CsK3Te2Cl8I4 (P-4m2) by SevenNet-l3i5 (machine-learned potential) → E_form -1.15 eV atom⁻¹
Ni7Nb2 (C2/m) by rMS-RPBEl (remark: doubtful: it includes the strain energy of another functional's geometry) → E_form -0.27 eV atom⁻¹